Q: What does r²SCAN give for NbTiC (space group P3m1, No. 156)?
A: The reflectance (450 nm) is 45 %, the reflectance (550 nm) is 49 %, the reflectance (633 nm) is 52 % and the reflectance (650 nm) is 52 %.

Task: estimate the r²SCAN result for Ba2Au2In3 (space group C2/m).
Answer: reflectance (450 nm) 51 %, reflectance (550 nm) 60 %, reflectance (633 nm) 63 % and reflectance (650 nm) 63 %

Task: estimate the r²SCAN result for Cu2Si2AsP3 (space group C2, No. 5).
Answer: reflectance (450 nm) 29 %, reflectance (550 nm) 14 %, reflectance (633 nm) 25 % and reflectance (650 nm) 31 %

Task: estimate the r²SCAN result for Rh3Ti (space group P6_3/mmc, No. 194).
Answer: reflectance (450 nm) 70 %, reflectance (550 nm) 67 %, reflectance (633 nm) 60 % and reflectance (650 nm) 60 %

Q: What does r²SCAN give for IrMgY2 (space group P4/mmm, No. 123)?
A: The reflectance (450 nm) is 49 %, the reflectance (550 nm) is 49 %, the reflectance (633 nm) is 46 % and the reflectance (650 nm) is 46 %.

Task: estimate the r²SCAN result for Ir2La3Ge4 (space group C2/m, No. 12).
Answer: reflectance (450 nm) 44 %, reflectance (550 nm) 43 %, reflectance (633 nm) 42 % and reflectance (650 nm) 44 %

Q: What does r²SCAN give for YAgAu (space group I4mm)?
A: The reflectance (450 nm) is 48 %, the reflectance (550 nm) is 55 %, the reflectance (633 nm) is 54 % and the reflectance (650 nm) is 55 %.

Q: What does r²SCAN+U give for Ho2Fe2O7 (space group Fd-3m)?
A: The reflectance (450 nm) is 27 %, the reflectance (550 nm) is 16 %, the reflectance (633 nm) is 14 % and the reflectance (650 nm) is 14 %.

Task: estimate the r²SCAN+rVV10 result for Ag5La4Sb7 (space group I-42m, No. 121).
Answer: reflectance (450 nm) 48 %, reflectance (550 nm) 43 %, reflectance (633 nm) 45 % and reflectance (650 nm) 45 %

Q: What does r²SCAN give for Pd3BaS4 (space group Pm-3n, No. 223)?
A: The reflectance (450 nm) is 39 %, the reflectance (550 nm) is 41 %, the reflectance (633 nm) is 39 % and the reflectance (650 nm) is 38 %.

Task: estimate the r²SCAN result for In8Se (space group I4/mmm, No. 139).
Answer: reflectance (450 nm) 77 %, reflectance (550 nm) 82 %, reflectance (633 nm) 81 % and reflectance (650 nm) 80 %

Q: What does r²SCAN give for WTi2Si2 (space group P4/mbm, No. 127)?
A: The reflectance (450 nm) is 47 %, the reflectance (550 nm) is 49 %, the reflectance (633 nm) is 49 % and the reflectance (650 nm) is 50 %.

Task: estimate the r²SCAN result for AuYGe (space group P6_3mc, No. 186).
Answer: reflectance (450 nm) 57 %, reflectance (550 nm) 64 %, reflectance (633 nm) 61 % and reflectance (650 nm) 60 %

Q: What does r²SCAN give for Hf3Nb3Sn2 (space group R32)?
A: The reflectance (450 nm) is 49 %, the reflectance (550 nm) is 55 %, the reflectance (633 nm) is 55 % and the reflectance (650 nm) is 55 %.

Task: estimate the r²SCAN result for SnZn2Au8 (space group C2/m, No. 12).
Answer: reflectance (450 nm) 67 %, reflectance (550 nm) 72 %, reflectance (633 nm) 75 % and reflectance (650 nm) 76 %

Task: estimate the r²SCAN result for Pt4NiTa (space group Cmmm, No. 65).
Answer: reflectance (450 nm) 59 %, reflectance (550 nm) 58 %, reflectance (633 nm) 66 % and reflectance (650 nm) 66 %

Q: What does r²SCAN give for Pt4PdLa (space group P-6m2, No. 187)?
A: The reflectance (450 nm) is 58 %, the reflectance (550 nm) is 62 %, the reflectance (633 nm) is 63 % and the reflectance (650 nm) is 63 %.

Q: What does r²SCAN give for Hf2RhN2 (space group I4/mmm, No. 139)?
A: The reflectance (450 nm) is 25 %, the reflectance (550 nm) is 28 %, the reflectance (633 nm) is 39 % and the reflectance (650 nm) is 42 %.

Task: estimate the r²SCAN+rVV10 result for AlPdSrBa (space group R3m, No. 160).
Answer: reflectance (450 nm) 53 %, reflectance (550 nm) 60 %, reflectance (633 nm) 64 % and reflectance (650 nm) 64 %

Task: estimate the r²SCAN result for Cu8Mg (space group I4/mmm, No. 139).
Answer: reflectance (450 nm) 55 %, reflectance (550 nm) 65 %, reflectance (633 nm) 82 % and reflectance (650 nm) 85 %

Task: estimate the r²SCAN result for CuNi3Nb2 (space group P6_3/mmc, No. 194).
Answer: reflectance (450 nm) 57 %, reflectance (550 nm) 63 %, reflectance (633 nm) 67 % and reflectance (650 nm) 67 %

Q: What does r²SCAN give for Sc2Pt2Ga3Ge (space group Cm)?
A: The reflectance (450 nm) is 49 %, the reflectance (550 nm) is 53 %, the reflectance (633 nm) is 54 % and the reflectance (650 nm) is 54 %.

Q: What does r²SCAN give for AgPd6Ba2Ge (space group C2/m, No. 12)?
A: The reflectance (450 nm) is 51 %, the reflectance (550 nm) is 51 %, the reflectance (633 nm) is 51 % and the reflectance (650 nm) is 51 %.

Q: What does r²SCAN give for Al2Au2La (space group I4/mmm, No. 139)?
A: The reflectance (450 nm) is 49 %, the reflectance (550 nm) is 57 %, the reflectance (633 nm) is 57 % and the reflectance (650 nm) is 57 %.

Task: estimate the r²SCAN result for CuMg11Y (space group C2/m, No. 12).
Answer: reflectance (450 nm) 78 %, reflectance (550 nm) 77 %, reflectance (633 nm) 74 % and reflectance (650 nm) 74 %

Task: estimate the r²SCAN result for CrV3 (space group R-3m, No. 166).
Answer: reflectance (450 nm) 59 %, reflectance (550 nm) 58 %, reflectance (633 nm) 57 % and reflectance (650 nm) 57 %

Task: estimate the r²SCAN result for C14 Laves phase Re2Sc.
Answer: reflectance (450 nm) 54 %, reflectance (550 nm) 63 %, reflectance (633 nm) 64 % and reflectance (650 nm) 64 %

Q: What does r²SCAN give for Pt3Cd (space group Cmmm)?
A: The reflectance (450 nm) is 59 %, the reflectance (550 nm) is 66 %, the reflectance (633 nm) is 68 % and the reflectance (650 nm) is 69 %.

Q: What does r²SCAN give for Bi4Pd8S (space group Pmm2, No. 25)?
A: The reflectance (450 nm) is 55 %, the reflectance (550 nm) is 59 %, the reflectance (633 nm) is 61 % and the reflectance (650 nm) is 61 %.

Task: estimate the r²SCAN result for AgRh5Ca2B2 (space group P4/mbm, No. 127).
Answer: reflectance (450 nm) 47 %, reflectance (550 nm) 58 %, reflectance (633 nm) 54 % and reflectance (650 nm) 53 %

Q: What does r²SCAN give for Au3Zn13 (space group Amm2)?
A: The reflectance (450 nm) is 81 %, the reflectance (550 nm) is 85 %, the reflectance (633 nm) is 87 % and the reflectance (650 nm) is 87 %.

Q: What does r²SCAN give for Pd2TeO6 (space group P4_2/mnm, No. 136)?
A: The reflectance (450 nm) is 27 %, the reflectance (550 nm) is 23 %, the reflectance (633 nm) is 37 % and the reflectance (650 nm) is 43 %.